Ba₂AuScCl₈ in No. 99 was studied in PBE+D3(BJ), where its formation energy equals -1.88 eV per atom.